{"compound": "Zn2SeS", "space_group": "I-42d", "system": "shells: S 3p Se 4p", "method": "PBEsol-1/2 on S 3p and Se 4p", "S(3p)- and Se(4p)-corrected PBEsol-1/2 electronic gap [eV]": 3}